Simulation summary

1. RuAl (space group Pm-3m), point defect Cr_{Al}: DFT-PBEsol (remark: it's magnetic in only some functionals) on-site magnetic moment of the Cr point defect, component along the net moment of the supercell 0.00 μ_B
2. CoSi2 (space group Fm-3m), point defect Cr_{i}: RPBE on-site magnetic moment of the Cr point defect, component along the net moment of the supercell 1.48 μ_B